With r²SCAN, we obtain for SrMgIn4 (space group Immm) an ε′(633 nm) of -14 and a dielectric loss factor ε″ at 633 nm wavelength of 33.
With r²SCAN, we obtain for Zn8Ag4Mg (space group Pmm2) an ε′(633 nm) of -14 and a dielectric loss factor ε″ at 633 nm wavelength of 14.
Calculations on Ga2Zn2Mg2Ca (space group R-3m) with r²SCAN yield an ε′(633 nm) of -0.15 and a dielectric loss factor ε″ at 633 nm wavelength of 28.
With r²SCAN, we obtain for Ga4IrY (space group Cmcm) an ε′(633 nm) of -1.6 and a dielectric loss factor ε″ at 633 nm wavelength of 24.
Calculations on Zn3Au2Pd (space group P4/mmm) with r²SCAN yield an ε′(633 nm) of -16 and a dielectric loss factor ε″ at 633 nm wavelength of 3.3.
Calculations on Cu2Ga3 (space group C2/c) with r²SCAN yield an ε′(633 nm) of -18 and a dielectric loss factor ε″ at 633 nm wavelength of 27.
Calculations on RhNiHfSc (space group F-43m) with r²SCAN yield an ε′(633 nm) of -1.2 and a dielectric loss factor ε″ at 633 nm wavelength of 10.
Calculations on CoNiPt2 (space group P4/mmm) with r²SCAN yield an ε′(633 nm) of -5.9 and a dielectric loss factor ε″ at 633 nm wavelength of 29.
With r²SCAN, we obtain for Ru2UAc (space group R-3m) an ε′(633 nm) of 5.1 and a dielectric loss factor ε″ at 633 nm wavelength of 32.
With r²SCAN, we obtain for OsDyB4 (space group Pbam) an ε′(633 nm) of 9.5 and a dielectric loss factor ε″ at 633 nm wavelength of 12.
Calculations on MoTa2B2 (space group P4/mbm) with r²SCAN yield an ε′(633 nm) of 3.4 and a dielectric loss factor ε″ at 633 nm wavelength of 25.
Calculations on Al4Tc (space group Cm) with r²SCAN yield an ε′(633 nm) of 18 and a dielectric loss factor ε″ at 633 nm wavelength of 19.
Calculations on L21 SnNbCo2 with r²SCAN yield an ε′(633 nm) of 40 and a dielectric loss factor ε″ at 633 nm wavelength of 19.
Calculations on CaRhPt2B (space group P4/mmm) with r²SCAN yield an ε′(633 nm) of 1.8 and a dielectric loss factor ε″ at 633 nm wavelength of 31.
Calculations on Ir3Rh2V3 (space group Immm) with r²SCAN yield an ε′(633 nm) of 0.47 and a dielectric loss factor ε″ at 633 nm wavelength of 49.
With r²SCAN, we obtain for Zn6Ca12Sr (space group Im-3) an ε′(633 nm) of -9.5 and a dielectric loss factor ε″ at 633 nm wavelength of 6.0.
With r²SCAN+rVV10, we obtain for Bi2IrMg6 (space group Immm) an ε′(633 nm) of 7.7 and a dielectric loss factor ε″ at 633 nm wavelength of 6.2.
With r²SCAN, we obtain for RhTi4C2S (space group P-6m2) an ε′(633 nm) of 5.1 and a dielectric loss factor ε″ at 633 nm wavelength of 18.
Calculations on Mo6AuSe6 (space group C2/m) with r²SCAN+rVV10 yield an ε′(633 nm) of 20 and a dielectric loss factor ε″ at 633 nm wavelength of 9.4.
Calculations on Zn5Au5Sr2 (space group Pmmm) with r²SCAN yield an ε′(633 nm) of -13 and a dielectric loss factor ε″ at 633 nm wavelength of 10.
With r²SCAN, we obtain for In6SrBa (space group P-6m2) an ε′(633 nm) of -11 and a dielectric loss factor ε″ at 633 nm wavelength of 16.
With r²SCAN, we obtain for AuAg6Mg5 (space group Immm) an ε′(633 nm) of -12 and a dielectric loss factor ε″ at 633 nm wavelength of 7.6.
Calculations on Pd3Mg2As2 (space group C2/m) with r²SCAN yield an ε′(633 nm) of 0.33 and a dielectric loss factor ε″ at 633 nm wavelength of 14.
With r²SCAN, we obtain for ZnIrRhV (space group F-43m) an ε′(633 nm) of 12 and a dielectric loss factor ε″ at 633 nm wavelength of 33.
With r²SCAN+rVV10, we obtain for PtLaTe (space group C2/m) an ε′(633 nm) of 15 and a dielectric loss factor ε″ at 633 nm wavelength of 13.
With r²SCAN, we obtain for Pt2AuZn (space group P4/mmm) an ε′(633 nm) of -4.1 and a dielectric loss factor ε″ at 633 nm wavelength of 17.
With r²SCAN, we obtain for Ti5BSb3 (space group P6_3/mcm) an ε′(633 nm) of 4.1 and a dielectric loss factor ε″ at 633 nm wavelength of 21.
Calculations on SnCu2Sr2 (space group C2/c) with r²SCAN yield an ε′(633 nm) of -5.4 and a dielectric loss factor ε″ at 633 nm wavelength of 16.
Calculations on Co4InS8 (space group F-43m) with r²SCAN yield an ε′(633 nm) of 7.3 and a dielectric loss factor ε″ at 633 nm wavelength of 12.
With r²SCAN, we obtain for InPtLu (space group P-62m) an ε′(633 nm) of 5.0 and a dielectric loss factor ε″ at 633 nm wavelength of 17.
With r²SCAN, we obtain for Sc5CAs2 (space group Pbam) an ε′(633 nm) of 3.4 and a dielectric loss factor ε″ at 633 nm wavelength of 8.7.
Calculations on AlTc4Ti (space group Cmmm) with r²SCAN yield an ε′(633 nm) of 22 and a dielectric loss factor ε″ at 633 nm wavelength of 38.